First-principles data

According to ωB97M-V/C-PCM//B3LYP-D4, the aqueous oxidation of the Si-H bond of Si(SiH3)3-H (a cluster model of silicon) by H2O2 (4 further explicit waters, etchant at 1 mol/L, an alternative to the lowest path found, one-step oxidation) (remark: this method missed its lab check) has a Gibbs energy barrier at 25 °C (largest rise from the reactants or any minimum reached first) of 151.9 kJ/mol.

According to LC-ωPBE-D3(BJ)/SMD//B3LYP-D4, the aqueous SiH2(OH)-SiH3 + H2O reaction assisted by H3PO4 (Si–Si cleavage in a cluster model of silicon) (3 additional explicit water molecules, 1 M etchant, associative pathway, not the lowest path found) (remark: this method missed its lab check) has a Gibbs energy barrier at 25 °C (largest rise from the reactants or any minimum reached first) of 136.2 kJ/mol.

According to ωB97M-V/SMD//B3LYP-D4, Ge(OH)–OGeOH + H3O⁺(aq) (Ge–O acid hydrolysis, GeO cluster model) (3 extra explicit H2O, [etchant] = 1 M, associative pathway) (remark: this method missed its lab check) has a Gibbs energy barrier at 25 °C (largest rise from the reactants or any minimum reached first) of 29.4 kJ/mol, a log10 of the Eyring rate per bond in s⁻¹ (25 °C, 1 mol/L of etchant) of 7.6 and a log10 of the second-order Eyring rate constant per bond in L mol⁻¹ s⁻¹ (25 °C, dilute limit) of 7.6.

According to LC-ωPBE-D3(BJ)/SMD//B3LYP-D4, the aqueous-phase reaction of HF with SiF3-SiH2SiH3 (Si cluster model) that breaks the Si-Si bond (3 extra explicit H2O, [etchant] = 1 M, associative pathway) (remark: this method missed its lab check; B3LYP-D4 and ωB97M-V disagree, so the saddle may be misplaced) has a Gibbs energy barrier at 25 °C (largest rise from the reactants or any minimum reached first) of 111.9 kJ/mol and a log10 of the Eyring rate per bond in s⁻¹ (25 °C, 1 mol/L of etchant) of -6.8.

According to LC-ωPBE-D3(BJ)/SMD//B3LYP-D4, the Si-C bond-breaking step in wet etching of low-k SiCOH (modeled by the Si(OSiH3)2(OH)-CH3 cluster) by H3PO4 in water (3 additional explicit water molecules, 1 M etchant, associative pathway, not the lowest path found) (remark: this method missed its lab check) has a Gibbs energy barrier at 25 °C (largest rise from the reactants or any minimum reached first) of 190.2 kJ/mol.

According to LC-ωPBE-D3(BJ)/SMD//B3LYP-D4, aqueous-phase Si–O bond scission by H3PO4 + H3O⁺ in the SiO2 model cluster Si(OH)3-OSi(OH)3 (associative route in 1 M pre-associated etchant with 3 extra explicit solvent waters, an alternative to the lowest-lying route located) (remark: this method missed its lab check) has a Gibbs energy barrier at 25 °C (largest rise from the reactants or any minimum reached first) of 77.3 kJ/mol.

According to ωB97M-V/C-PCM//B3LYP-D4, the aqueous cleavage of the In-O bond of [In(OH)3-OSi(OH)3]⁻ (a cluster model of a silicate of In) by HF2⁻ (3 further explicit waters, etchant at 1 mol/L, a path on which the metal first binds the new group) (remark: this method missed its lab check; continuum solvation is poor at so high a charge; the metal has fewer neighbors than in many solids, so may react far more easily than its film; the metal may hold too few waters; ωB97M-V's barriers on metals are below measured ones; forms with a further bridge, which can be much lower, were left out) has a Gibbs energy barrier at 25 °C (largest rise from the reactants or any minimum reached first) of 28.2 kJ/mol and a log10 of the Eyring rate per bond in s⁻¹ (25 °C, 1 mol/L of etchant) of 7.8.

According to PBE0-D3(BJ)/SMD//B3LYP-D4, the Ti–O scission reaction between HCl and a water-solvated titanium silicate cluster (TiF3-OSi(OH)3) (3 additional explicit water molecules, 1 M preassociated etchant, incoming ligand binds to the metal first) (remark: this method missed its lab check; rough, as its top isn't a saddle; the metal has fewer neighbors than in many solids, so may react far more easily than its film; the metal may hold too few waters; ωB97M-V's barriers on metals are below measured ones; forms with a further bridge, which can be much lower, were left out) has a Gibbs energy barrier at 25 °C (largest rise from the reactants or any minimum reached first) of 37.9 kJ/mol and a log10 of the Eyring rate per bond in s⁻¹ (25 °C, 1 mol/L of preassociated etchant) of 6.2.

According to r2SCAN-D4/SMD//B3LYP-D4, aqueous cleavage of the Hf-O bond in Hf(OH)3-OAl(OH)2(H2O) (cluster model of doped or mixed HfO2) by HF with H3O⁺ (3 additional explicit water molecules, 1 M preassociated etchant, incoming ligand binds to the metal first) (remark: this method missed its lab check; the metal has fewer neighbors than in many solids, so may react far more easily than its film; the metal may hold too few waters; ωB97M-V's barriers on metals are below measured ones; forms with a further bridge, which can be much lower, were left out) has a Gibbs energy barrier at 25 °C (largest rise from the reactants or any minimum reached first) of 46.9 kJ/mol and a log10 of the Eyring rate per bond in s⁻¹ (25 °C, 1 mol/L of preassociated etchant) of 4.6.

At the ωB97M-V/C-PCM//B3LYP-D4 level, the aqueous-phase water attack that breaks the Si-O bond of the Si oxynitride model cluster Si(NH2)2(OH)-OSiH3 (3 further explicit waters, in pure water, a second alternative to the lowest path found, associative path) (remark: this method missed its lab check) shows a Gibbs energy barrier at 25 °C (largest rise from the reactants or any minimum reached first) of 71.0 kJ/mol.

At the ωB97M-V/SMD//B3LYP-D4 level, the aqueous cleavage of the Si-C bond of Si(CH3)(OH)2-CH3 (a cluster model of a low-k organosilicate) by OH⁻ (3 further explicit waters, etchant at 1 mol/L, associative path) (remark: this method missed its lab check; B3LYP-D4 and ωB97M-V disagree, so the saddle may be misplaced) shows a Gibbs energy barrier at 25 °C (largest rise from the reactants or any minimum reached first) of 132.8 kJ/mol, a log10 of the Eyring rate per bond in s⁻¹ (25 °C, 1 mol/L of etchant) of -10.5 and a log10 of the second-order Eyring rate constant per bond in L mol⁻¹ s⁻¹ (25 °C, dilute limit) of -10.5.

According to r2SCAN-D4/SMD//B3LYP-D4, the reaction of HF with Ge(SiH3)(OH)2–SiH3 (model compound for SiGe) that cleaves the Ge–Si linkage in aqueous solution (6 extra explicit H2O, [etchant] = 1 M, associative pathway) (remark: this method missed its lab check; ωB97M-V's barriers for Ge and SiGe are far above those from measured etch rates) has a Gibbs energy barrier at 25 °C (largest rise from the reactants or any minimum reached first) of 137.1 kJ/mol and a log10 of the Eyring rate per bond in s⁻¹ (25 °C, 1 mol/L of etchant) of -11.2.